{"formula": "a-SiO₂ (4.1 OH/nm²)", "case": "band of the twist of CH2 bonded to C and Si (mixed with the rock of CH3 bonded to C; the higher in wavenumber of 2 such; one mode per cell) at the reacting site after the step O-H* + Si(nPr)(OMe)3 → O-Si(nPr)(OMe)2* + MeOH, computational cell 1.5 nm² in area", "xc": "PBEsol", "remark": "not checked against measurements; one small patch, and a learned potential made the glass; the product may have lower forms; rough, from few k-points", "IIR per cell (in-plane, x + y) [km/mol]": 58}
{"formula": "Si(100)-(2×1), with one OH and one H on each dimer, and every OH on the same side of the row", "case": "band of the antisymmetric Si-O stretch of O bonded to two Si (one mode per cell) at the reacting site after the step O-H* + SiMe3(NMe2) → O-SiMe3* + HNMe2, 1.2 nm² cell", "xc": "rev-vdW-DF2", "remark": "not checked against measurements; the product may have lower forms", "IR band intensity per simulation cell (electric field along the surface normal) [km/mol]": 210}
{"formula": "β-Si3N4(0001) with 6.0 NH2 and 6.0 NH per nm²", "case": "band of the bend of NH bonded to two Si (the 3rd highest in wavenumber of 4 such; one mode per cell) at the reacting site after the step N-H* + Si(nPr)Cl3 → N-Si(nPr)Cl2* + HCl, 1.5 nm² cell", "xc": "rev-vdW-DF2", "remark": "not checked against measurements; the product may have lower forms", "IR band intensity per simulation cell (electric field along the surface normal) [km/mol]": 5.4}